Simulation summary

Si(001)-(2×1):H surface (termination intact outside the sites involved), band of the antisymmetric deformation of SiH3 bonded to Ge (4 modes per cell) at the reacting site after the step Si2H6(g) → SiH3* + SiH3* (at neighbouring atoms of two dimers in one row (bare Ge and bare Ge)), 2.4 nm² cell by DFT (PBEsol) (remark: not checked against measurements; the product may have lower forms) -> IR intensity per cell from the dynamic dipole normal to the surface 6.4 km/mol
amorphous SiO₂ with 4.1 OH/nm², band of the bend of CH bonded to two C and Hf (the 5th highest in wavenumber of 6 such; 2 modes per cell) at the reacting site after the step O-H* + O-Hf(C5H5)(NMe2)2* → (O)2Hf(C5H5)(NMe2)* + HNMe2 (earlier: HfCp(NMe2)3 binds at O-H and loses NMe2 as HNMe2), 1.5 nm² cell by r2SCAN+rVV10 (remark: not checked against measurements; one small patch, and a learned potential made the glass; the product may have lower forms) -> IR intensity per cell from the dynamic dipole normal to the surface 1.6 km/mol